1. (NH₄)₂PO₃F (space group Pna2₁, No. 33): r²SCAN+rVV10 m_e*[010] 0.53 mₑ, m_e* along a 0.54 mₑ, electron m* (∥ c) 0.56 mₑ